Computed values

At the optB86b-vdW level, Ta6C2N [P312] ((0001) plane strained biaxially by +1.5%) shows a calculated band gap Eg of 0.0 eV.